Simulation summary

According to DFT (PBE), anatase HfO2 (space group I41/amd) (remark: doubtful) has an energy relative to the fluorite structure of -96.30 meV/atom.
At the DFT-LDA level, anatase-type ZrO₂ shows an energy relative to the fluorite structure of 54.62 meV/atom.